Q: What does r2SCAN+rVV10 give for ordered Cd0.5Zn0.5Te (30-1) (Cm, monoclinic) (terminated by CdTe (out of CdZnTe2), with CdZnTe2 beneath, from the bulk band edges)?
A: The electron affinity χ is 4.0 eV.

Task: estimate the hybrid DFT (HSE06) result for the (121) surface of ZnInCrS4 (Imma) (ending in half a plane of S over half a plane of Cr, half a plane of S and S, from the bulk band edges).
Answer: electron affinity χ 4.5 eV

Q: What does r2SCAN+U give for the (10-1) surface of KMnF4·H2O (C2/c) (ending in H over HO)?
A: The γ_surf is 0.2 J/m2.

Q: What does r2SCAN+rVV10 give for a randomly mixed alloy of PbTe0.371Se0.629 (Fm-3m, cubic)?
A: The average volume per atom is 31 A^3/atom.

Task: estimate the r2SCAN+rVV10 result for Y3SbTe2 (001) (Immm, orthorhombic) (Te-terminated, with Y beneath).
Answer: directionally averaged tensile surface stress 0.9 N/m

Task: estimate the hybrid DFT (HSE06) result for the Ca–S complex (Ca_Al–S_N) in wurtzite aluminum nitride (P63mc, hexagonal).
Answer: pair binding energy for Ca_Al⁺¹ + S_N⁺¹ ⇌ (Ca_Al-S_N)⁺² (energy cost of separating the pair) -0.13 eV, pair binding energy for Ca_Al⁰ + S_N⁺¹ ⇌ (Ca_Al-S_N)⁺¹ (energy cost of separating the pair) 0.15 eV and pair binding energy for Ca_Al⁻¹ + S_N⁺¹ ⇌ (Ca_Al-S_N)⁰ (energy cost of separating the pair) 0.41 eV

Q: What does DFT (r2SCAN) give for the (0001) surface of Ir3Si2 (P-3m1) (ending in Ir over Si)?
A: The vacuum work function is 4.9 eV.

Q: What does r2SCAN with HSE06 band edges give for F on Se's site in MgZn2Se3 (Cc) (site 4a at 0.37 0.41 0.12)?
A: The ε(−1/+1) − E_v is 2.19 eV and the E_c − ε(−1/+1) is 0.60 eV.

Q: What does DFT (r2SCAN) give for MnCoAl2 (100) (P4/mmm, tetragonal) (CoAl-terminated, with MnAl beneath)?
A: The vacuum work function is 4.8 eV.

Q: What does DFT (r2SCAN) give for calcium triphosphide (CaP3) (P-1, triclinic)?
A: The average volume per atom is 20 A^3/atom.

Q: What does DFT (r2SCAN) give for a neutral Pt vacancy in BaPt4Ge12 (Im-3) (Pt-rich) (remark: ends as Ge on Pt's site beside a vacancy of Ge)?
A: The formation energy before relaxation is 3.51 eV and the change in net magnetisation is 0.0 Bohr magnetons.

Task: estimate the DFT (r2SCAN) result for a dilute solid solution of copper in yttrium tetraboride (YB4) (P4/mbm, tetragonal) (remark: it replaces Y).
Answer: solution energy referenced to the solute chemical potential at saturation 1.33 eV and solute-induced volume change 0.0 Å³ per solute atom

Task: estimate the hybrid DFT (HSE06) result for the Li–vacancy complex (Li_Zn–V_In) in IGZO (InGaZnO4) (P2/m, monoclinic) (long-range-ordered alloy) (remark: Li_Zn–v_In(+1) can rearrange into a lower defect; the host may rearrange around Li_Zn–v_In(+1); a lower state of Li_Zn–v_In(+1) may be missing; Li_Zn–v_In can rearrange into a lower defect; the host may rearrange around v_In(0)).
Answer: pair binding energy for Li_Zn⁺¹ + V_In⁰ ⇌ (Li_Zn-V_In)⁺¹ (energy cost of separating the pair) 1.09 eV

Q: What does r2SCAN+rVV10 with HSE06 band edges give for Li on Zn's site in Hg2ZnTe3 (Cc) (in the growth that favours it most)?
A: The formation energy in the 0 charge state with the Fermi level at the valence band maximum is 0.59 eV and the formation energy in the -1 charge state with the Fermi level at the valence band maximum is 0.61 eV.

Task: estimate the DFT (r2SCAN) result for the (20-1) surface of TaNb5C4 (C2/m) (ending in half a plane of Nb over 2 C).
Answer: vacuum work function 3.5 eV

Q: What does r2SCAN+rVV10 with HSE06 band edges give for an O-on-I substitution in lead bromide iodide (PbIBr) (Pnma, orthorhombic) (remark: further charges may be stable)?
A: The no-phonon line energy for electron trapping by the defect in charge state 0 is 2.53 eV, the relaxation energy E_rel (electron capture, initial charge 0) is 0.87 eV, the average phonon energy for electron capture in charge state 0 is 24 meV, the Huang–Rhys factor S (lower bound, electron capture, q = 0) is 36.5, the classical nonradiative multiphonon (NMP) barrier for electron capture in charge state 0 is 0.79 eV and the vertical emission energy for radiative electron capture by the 0 state is 1.66 eV.

Task: estimate the r2SCAN+rVV10 with HSE06 band edges result for a F-on-O substitution in palladium selenite (PdSeO3) (C2/m, monoclinic) (Wyckoff 8j, x = 0.22, y = 0.31, z = 0.71, at equilibrium with the decomposition phases).
Answer: formation energy in the +1 charge state with the Fermi level at the valence band maximum 0.17 eV, formation energy in the 0 charge state with the Fermi level at the valence band maximum 1.39 eV and formation energy in the -1 charge state with the Fermi level at the valence band maximum 3.20 eV

Task: estimate the DFT (r2SCAN) result for a dilute solid solution of tin in Ca2RhCu3 (R-3m, rhombohedral) (remark: it replaces Cu; with a chemical potential of -0.16 eV for the replaced atom).
Answer: heat of solution with respect to the pure elemental solute -0.72 eV

Q: What does DFT (r2SCAN) give for the (001) surface of Ta5Mn (P4/mmm) (ending in Ta over Ta and Ta)?
A: The vacuum work function is 4.1 eV.

Task: estimate the r2SCAN with HSE06 band edges result for Mo on the Sr site in scheelite-type strontium molybdate (I41/a, tetragonal) (optimal growth conditions for forming the defect).
Answer: defect formation energy with E_F halfway between the VBM and CBM 2.18 eV

Task: estimate the r2SCAN with HSE06 band edges result for a native Dy interstitial in B-type dysprosium(III) oxide (remark: further charges may be stable).
Answer: no-phonon line energy for hole trapping by the defect in charge state +2 4.56 eV, reorganisation energy λ for hole capture by a centre of charge +2 0.59 eV, average phonon energy ⟨ħω⟩ for hole trapping at a defect of charge +2 59 meV, Huang–Rhys factor (lower bound) for hole capture in the +2 charge state 10.0, classical barrier height E_b for nonradiative h⁺ capture at q = +2 6.70 eV and emission peak energy for radiative hole capture in charge state +2 3.97 eV

Q: What does hybrid DFT (HSE06) give for the N–H complex (N_O–H_i) in cubic yttrium(III) oxide (Ia-3, cubic) (remark: the host may rearrange around N_O–H_i(+5); N_O–H_i(+5) may not be converged)?
A: The ε(+4/+5) − E_v is 0.90 eV and the E_c − ε(+4/+5) is 4.76 eV.

Q: What does DFT (r2SCAN) give for Ca4Mg3Ag (100) (P4/mmm, tetragonal) (terminated by 4 Ca, with Mg3Ag beneath and, on the other side, Mg3Ag-terminated, with 4 Ca beneath)?
A: The surface energy averaged over both terminations is 0.73 J/m2 and the mean direction-averaged surface stress (tensile positive) is 0.6 N/m.

Q: What does r2SCAN with HSE06 band edges give for O vacancy in AgAuO2 (P21/c)?
A: The ε(−1/0) − E_v is 1.43 eV, the E_c − ε(−1/0) is 0.38 eV, the ε(−2/−1) − E_v is 1.78 eV and the E_c − ε(−2/−1) is 0.03 eV.

Q: What does DFT (r2SCAN) give for a dilute solid solution of cobalt in Zr3Al3C5 (P63/mmc, hexagonal) (remark: it replaces Al; with a chemical potential of -0.5 eV for the replaced atom)?
A: The heat of solution with respect to the pure elemental solute is 1.36 eV.

Q: What does DFT (r2SCAN) give for Pr5Sn3 (10-10) (P63/mcm, hexagonal) (Sn-terminated, with Pr beneath)?
A: The γ_surf is 1.0 J/m2.

Q: What does r2SCAN with HSE06 band edges give for a Zn vacancy in ordered Mg0.125Zn0.875Se (F-43m, cubic) (Wyckoff position 4b at (0.5, 0.5, 0.5))?
A: The ε(−2/−1) − E_v is 1.10 eV and the E_c − ε(−2/−1) is 1.39 eV.

Task: estimate the r2SCAN with HSE06 band edges result for a F-on-S substitution in indium monosulfide (InS) (Pnnm, orthorhombic) (optimal growth conditions for forming the defect).
Answer: defect formation energy with E_F halfway between the VBM and CBM 0.32 eV

Task: estimate the DFT (r2SCAN) result for a neutral Ga vacancy in ordered Ti2Ga2.5Al0.5 (P4/m, tetragonal) (Wyckoff position 1a at (0, 0, 0), Ga-rich limit).
Answer: formation energy before relaxation 1.42 eV

Q: What does r2SCAN with HSE06 band edges give for K on the Tl site in KTlO2 (R-3m, rhombohedral) (optimal growth conditions for forming the defect) (remark: further charges may be stable)?
A: The defect formation energy with E_F halfway between the VBM and CBM is 2.93 eV.

Task: estimate the hybrid DFT (HSE06) result for a La-on-Ba substitution in Ba4MgSi2N6 (Fddd, orthorhombic) (Wyckoff position 16g (0.12, 0.12, 0.29)) (remark: further charges may be stable).
Answer: ε(0/+1) − E_v 2.53 eV and E_c − ε(0/+1) 0.02 eV

Task: estimate the r2SCAN+rVV10 with HSE06 band edges result for a Sr vacancy in ordered Sr0.5Ca0.5Se (P4/nmm, tetragonal).
Answer: number of unpaired electrons per defect of charge -1 1 and number of unpaired electrons per defect of charge -2 0.00